1. CsRbSn₂O₃ in R3̄m, No. 166, -0.8% biaxial strain in the (10-10) plane: PBEsol lowest zone-centre optic mode frequency (negative when imaginary) 44.26 1/cm
2. NbSn₃S₈ in P3̄m1, No. 164: r²SCAN+rVV10 lowest zone-centre optic mode frequency (negative when imaginary) -73.70 1/cm
3. Ti2ZrVGe2 in P-4m2, -0.5% biaxial strain in the (001) plane: PBEsol lowest zone-centre optic mode frequency (negative when imaginary) 109.8 1/cm
4. Na4AuIBrCl in P2/m, -1.6% uniaxial strain along [001]: PBEsol lowest zone-centre optic mode frequency (negative when imaginary) 30.79 1/cm, average high-frequency dielectric constant 3.781, long-wavelength refractive index n_∞ averaged over polarisation directions 1.944
5. Mg2Hg2S3Se in P3m1: PET-OMat-S (machine-learned potential) lowest zone-centre optic mode frequency (negative when imaginary) 23.31 1/cm
6. lutetium tantalate in P2/c, No. 13: r2SCAN lowest zone-centre optic mode frequency (negative when imaginary) 93.22 1/cm
7. magnesium thiogallate in P4̄2m, No. 111: PBEsol lowest zone-centre optic mode frequency (negative when imaginary) 97.68 1/cm, average high-frequency dielectric constant 5.433, long-wavelength refractive index n_∞ averaged over polarisation directions 2.331, Δn (n_e − n_o) -0.124
8. Hf₂V₃Co in R3̄m, No. 166, +1% uniaxial strain along [11-20]: r2SCAN lowest zone-centre optic mode frequency (negative when imaginary) 99.04 1/cm
9. La₃SbBiAs in C2/c, No. 15, at 1.5 GPa: PET-MAD-S 1.6 (machine-learned potential) lowest zone-centre optic mode frequency (negative when imaginary) 63.48 1/cm
10. PtSSe in P3m1, No. 156, at 6 GPa: rVV10 lowest zone-centre optic mode frequency (negative when imaginary) 37.83 1/cm
11. AsTe₂ in C2/m, No. 12: r²SCAN+D3(BJ) lowest zone-centre optic mode frequency (negative when imaginary) -63.35 1/cm
12. Sr2Ga3Al5 in P-4m2: PBEsol lowest zone-centre optic mode frequency (negative when imaginary) 46.19 1/cm, e-ph resistivity at 300 K (I ∥ ab) 16.73 micro-ohm cm, phonon resistivity ρ_ph parallel to c at T = 300 K 72.94 micro-ohm cm, electron-phonon mass enhancement parameter λ 0.337, electron mean free path at 300 K 10.13 nm
13. tungsten oxytribromide in C2/m, No. 12, +1% uniaxial strain along [100]: rVV10 lowest zone-centre optic mode frequency (negative when imaginary) 32.38 1/cm
14. D022 TaAl3 in I4/mmm, -1.5% biaxial strain in the (100) plane, other dimensions held: EAM (force field) lowest zone-centre optic mode frequency (negative when imaginary) 116.8 1/cm
15. MgLuNS in P4/mmm, No. 123, on the lattice of MgScNS: r2SCAN lowest zone-centre optic mode frequency (negative when imaginary) -219.0 1/cm
16. Al₂NP in R3m, No. 160, -1.5% biaxial strain in the (0001) plane: r2SCAN lowest zone-centre optic mode frequency (negative when imaginary) 159.3 1/cm
17. hexagonal MnCoGe in P6₃/mmc, No. 194, +1.6% biaxial strain in the (10-10) plane: PBEsol lowest zone-centre optic mode frequency (negative when imaginary) 100.8 1/cm
18. Ti₄GaSn in P6̄m2, No. 187, -4.5% biaxial strain in the (11-20) plane: r2SCAN lowest zone-centre optic mode frequency (negative when imaginary) 97.65 1/cm
19. HfCo₂Ga in Fm3̄m, No. 225, -3% uniaxial strain along [111], other dimensions held: MACE-MPA-0 (machine-learned potential) lowest zone-centre optic mode frequency (negative when imaginary) 197.0 1/cm
20. Er₂BiS₂ in I4/mmm, No. 139: SevenNet-l3i5 (machine-learned potential) (remark: doubtful: it relaxed to a cell whose proportions differ from the given one's by over 8%) lowest zone-centre optic mode frequency (negative when imaginary) 43.35 1/cm
21. VFe₄AlGe₂ in R3̄m, No. 166: PBEsol lowest zone-centre optic mode frequency (negative when imaginary) 164.6 1/cm
22. RuAsTe in P2₁/c, No. 14: r2SCAN lowest zone-centre optic mode frequency (negative when imaginary) 100.8 1/cm, average κ_L at 300 K 21.89 W/(m·K), average κ_L at 300 K (isotopically pure) 23.88 W/(m·K)
23. BaO₃ in Aea2, No. 41, at 7.5 GPa: r2SCAN lowest zone-centre optic mode frequency (negative when imaginary) -57.18 1/cm, average high-frequency dielectric constant 3.169, long-wavelength refractive index n_∞ averaged over polarisation directions 1.780
24. ordered Sn₀.₅Ge₀.₅ in Imm2, No. 44: PBEsol lowest zone-centre optic mode frequency (negative when imaginary) 32.00 1/cm